* orthorhombic Co<sub>3</sub>InSnGe (space group Cmmm, orthorhombic): r2SCAN ρ<sub>calc</sub> 8.16 g/cm³, energy relative to competing phases 115 meV/atom, E<sub>coh</sub> per atom 3.88 eV/atom, total DOS at the Fermi energy 0.53 per eV per atom
* YNi2Zn2 (space group I4/mmm): r2SCAN ρ<sub>calc</sub> 7.11 g/cm³, E<sub>coh</sub> per atom 3.57 eV/atom, total DOS at the Fermi energy 0.47 per eV per atom
* PdCl3 (space group R-3): r2SCAN+rVV10 ρ<sub>calc</sub> 3.95 g/cm³, energy relative to competing phases 13 meV/atom, E<sub>coh</sub> per atom 2.74 eV/atom
* orthorhombic CsNiWCl<sub>6</sub> (space group Pmma, orthorhombic): r2SCAN+U+rVV10 ρ<sub>calc</sub> 3.75 g/cm³, energy relative to competing phases 75 meV/atom
* rhombohedral Y<sub>2</sub>Co<sub>15</sub>Zn<sub>2</sub> (space group R-3m, rhombohedral): r2SCAN ρ<sub>calc</sub> 8.05 g/cm³, energy relative to competing phases 39 meV/atom, E<sub>coh</sub> per atom 4.39 eV/atom, total DOS at the Fermi energy 0.69 per eV per atom
* orthorhombic Cs<sub>7</sub>Cu<sub>2</sub>Cl<sub>11</sub> (space group Pmm2, orthorhombic): r2SCAN+rVV10 ρ<sub>calc</sub> 3.92 g/cm³, energy relative to competing phases 59 meV/atom, E<sub>coh</sub> per atom 3.26 eV/atom
* tetragonal Fe<sub>5</sub>CoB<sub>2</sub> (space group I4/mcm, tetragonal): r2SCAN ρ<sub>calc</sub> 7.42 g/cm³, energy relative to competing phases 140 meV/atom, E<sub>coh</sub> per atom 5.15 eV/atom, total DOS at the Fermi energy 0.48 per eV per atom
* cubic LiLuPtIn (space group F-43m, cubic): r2SCAN ρ<sub>calc</sub> 11.08 g/cm³, energy relative to competing phases 22 meV/atom, E<sub>coh</sub> per atom 4.36 eV/atom, total DOS at the Fermi energy 0.60 per eV per atom
* monoclinic Rb<sub>2</sub>AsTe<sub>3</sub> (space group C2/m, monoclinic): r2SCAN+rVV10 ρ<sub>calc</sub> 3.87 g/cm³, E<sub>coh</sub> per atom 2.65 eV/atom
* monoclinic Bi<sub>4</sub>(Te<sub>2</sub>O<sub>10</sub>)(IO<sub>3</sub>)<sub>2</sub>Cl<sub>2</sub> (space group Cc, monoclinic): r2SCAN ρ<sub>calc</sub> 6.45 g/cm³, energy relative to competing phases -11 meV/atom, E<sub>coh</sub> per atom 3.46 eV/atom
* tetragonal Zr<sub>2</sub>VH<sub>6</sub> (space group I4/mmm, tetragonal): r2SCAN ρ<sub>calc</sub> 5.30 g/cm³, E<sub>coh</sub> per atom 3.84 eV/atom, total DOS at the Fermi energy 0.222 per eV per atom
* rhombohedral MnThI<sub>6</sub> (space group R-3, rhombohedral): r2SCAN+U ρ<sub>calc</sub> 5.22 g/cm³, energy relative to competing phases 55 meV/atom